We ran DFT (PBEsol) on orthorhombic In1 Rb1 Se1 [#63] (remark: without LO-TO splitting) and found that its top zone-centre optical mode is 180 cm^-1.